DFT results

Compound, System, Method, Remark, Result
Mo(110) + (2×1)-O(3-fold hollow) at θ = 1/2, "reaction Hf(NMe2)4 → Hf(NMe2)3* + NMe2* (Hf(NMe2)4 = tetrakis(dimethylamido)hafnium), 1.12 nm² cell", rev-vdW-DF2//r2SCAN+rVV10, not checked against measurements, "final-state energy with products adsorbed, relative to reactants at infinite separation -2.93 eV"
α-cristobalite SiO2(101) with 4.9 single silanols per nm², "reaction C3H9OSi* + H* → C3H10OSi at a full inhibitor layer of (dimethylamino)trimethylsilane (bound by SiMe3(NMe2) + H* → SiC3H9* + C2H7N; 2.5 per nm²), 1.63 nm² cell", rev-vdW-DF2//r2SCAN+rVV10, r2SCAN+rVV10 missed its lab check on layers' densities and losses, ΔE_rxn to the separated products 4.84 eV
reaction Ru(C6H6)(chd)* → Ru(cyclo[CCHCHCHCHCH])(chd)* + H* on Ru(0001) precovered with 2.5 CN per nm², "1.59 nm² cell, chd: 1,3-cyclohexadiene", r2SCAN+rVV10//rev-vdW-DF2, this method puts whole depositions too far uphill, reaction energy for separately adsorbed reactants and products -2.88 eV
elementary step CH₂CC* + * → CHCC* + H* on Ir(211), -, RPBE//rev-vdW-DF2, not checked against measurements, reaction energy for separately adsorbed reactants and products 0.39 eV